DFT results

According to rev-vdW-DF2, the reaction CH2CH* → CH2* + CH* on Si-terminated MnP-type RhSi(011) (axes b < a < c) (remark: not checked against measurements) has a reaction energy relative to isolated adsorbed species, without coadsorbate interactions of 0.91 eV. At the optB88-vdW//rev-vdW-DF2 level, the reaction CCHCHCHCCHC* → CCHCHCHC* + CHC* on Ni(111) (remark: not checked against measurements) shows a reaction energy relative to isolated adsorbed species, without coadsorbate interactions of -0.30 eV. At the optB88-vdW//r²SCAN+rVV10 level, the reaction O-H* + HfCl4 → O-HfCl3* + HCl on amorphous Al2O3 with 7.2 OH per nm² (1.11 nm² cell) (remark: not checked against measurements; one patch of a glass that a learned potential made; other bonds change too; the slab has a lower form) shows an energy of the adsorbed products relative to the separated reactants of -1.53 eV, an energy of the separated products relative to the separated reactants of -1.25 eV and a desorption energy E_des of the gas-phase product of 0.28 eV. At the r²SCAN+rVV10//rev-vdW-DF2 level, the CHNH2* → NH2* + CH* step on the Si-terminated PtSi(011) surface, indexed with b < a < c (remark: not checked against measurements; the surface itself rearranges) shows a reaction energy relative to isolated adsorbed species, without coadsorbate interactions of -0.27 eV. According to HSE06-D3(BJ)//r²SCAN+rVV10 with a ωB97M-V cluster correction, the etch step (*Ge)2(*SiF)GeF + H(g) → (*Ge)(*SiF)GeHF + *Ge• (H• breaking the Ge-Ge back bond) on Si0.5Ge0.5(100)-(2×1), with one F on each dimer atom (1.22 nm² cell) (remark: not checked against measurements; its electronic state is in doubt; one random arrangement of the alloy) has a reaction energy with the separated reactants as the zero of energy of -1.19 eV. At the rev-vdW-DF2//r²SCAN+rVV10 level, the reaction MoOF4 → MoOF3* + F* at a full inhibitor layer of butanethiol (bound by BuSH → C4H9S* + ½ H2; 5.6 per nm²) on bare TiN(100) (1.78 nm² cell) (remark: not checked against measurements; other bonds change too; the inhibitors move aside, over an unknown barrier; the reference layer relaxed to a lower form) shows an energy of the adsorbed products relative to the separated reactants of -0.97 eV. At the RPBE//rev-vdW-DF2 level, CH3CHNCH3* → CH3CNCH3* + H* on Al/Ni-terminated NiAl(110) (remark: not checked against measurements) shows a reaction energy relative to isolated adsorbed species, without coadsorbate interactions of 0.37 eV. According to rev-vdW-DF2, SiF4* → SiF3* + F* on Ni/Si-terminated NiSi(111) (remark: not checked against measurements) has a reaction energy relative to isolated adsorbed species, without coadsorbate interactions of -1.06 eV. At the optB88-vdW//rev-vdW-DF2 level, the reaction cyclo[CH(O)CHCHCHCH]* → cyclo[CCHCH(O)CHCH]* + H* on W(110) (remark: not checked against measurements) shows a reaction energy relative to isolated adsorbed species, without coadsorbate interactions of -0.15 eV. According to ωB97M-V//r²SCAN+rVV10 with a CCSD(T) cluster correction, the reaction SiH2CH3* → SiH* + CH4(g) (elimination from an adsorbed fragment; the group's CH3 leaves with one of its own H atoms) at the two atoms of one dimer (Ge-SiH2CH3 and Ge-H) on otherwise hydrogen-covered germanium (001)-(2×1) surface (in-plane supercell area 2.56 nm²) (remark: not checked against measurements) has an E_rxn to fully separated products of 1.84 eV, a pre-desorption reaction energy (to adsorbed products) of 1.63 eV and a desorption energy E_des (gaseous product) of 0.20 eV. At the rev-vdW-DF2 level, CH3C(CH)CHC(CH3)CH2O* dissociation to CH3C(C)CHC(CH3)CH2O* + H* at the (0001) surface of ruthenium (remark: not checked against measurements) shows a reaction energy relative to isolated adsorbed species, without coadsorbate interactions of -0.39 eV. According to optB88-vdW//rev-vdW-DF2, the reaction Mo(N(CH3)2)(NH2)* → Mo(HN(CH3)2)(NH)* on Mo/N-terminated β-Mo2N(001) (remark: this method puts whole depositions too far uphill) has a reaction energy relative to isolated adsorbed species, without coadsorbate interactions of 0.94 eV. At the rev-vdW-DF2//r²SCAN+rVV10 level, the reaction [C4H9O3P]H* + Hf(NEtMe)4 → [C4H9O3P]Hf(NEtMe)3* + HNEtMe (Hf(NEtMe)4 = tetrakis(ethylmethylamido)hafnium) at a full inhibitor layer of butylphosphonic acid (bound by BuPO3H2 + OH* → PC4H10O3* + H2O; 3.3 per nm²), less one molecule per cell, on amorphous HfO2 surface with an OH density of 6.7 nm⁻² (in-plane cell area 1.19 nm²) (remark: not checked against measurements; one patch of a glass that a learned potential made; other bonds change too; the separated products may be too high) shows an energy of the separated products relative to the separated reactants of -1.05 eV. According to rev-vdW-DF2, the step Ti(CH3)Cl3* + H* → TiCl3* + CH4* on the Si-terminated (111) facet of the C54 phase of TiSi2 (remark: this method puts whole depositions too far uphill) has a reaction energy relative to isolated adsorbed species, without coadsorbate interactions of -0.46 eV. According to r²SCAN+rVV10, the reaction Si-O + NH3 → Si-NH2 + H-O of one molecule with one Si-O bond in a-SiO_x with x = 1.75 (simulation cell: Si40O70) (lowest obtained in a survey of bonds of the same type) (remark: this method missed its lab check on reaction energies; the glass is a bond-switching model) has an E(product) − E(empty glass) − E(free molecule) of -0.24 eV. According to optB88-vdW//rev-vdW-DF2, the reaction SiI* → I* + Si* on Si-terminated NiSi2(111) (remark: not checked against measurements) has a reaction energy relative to isolated adsorbed species, without coadsorbate interactions of -0.46 eV.